Calculated properties

Formula	Case	Method	Remark	Bond length d(N-N) [Å]	Harmonic frequency of the defect's highest localized mode with the host clamped [cm^-1]	Average net Bader charge on that N [e]
an interstitial N2 molecule in amorphous InGaZnO4 (cooled at 270 K/ps)	charge 0, as an N2 molecule, with N bonded to no metal, and N bonded to In at 2.52 Å	r2SCAN	a learned potential made the glass	1.095	2376	-0.05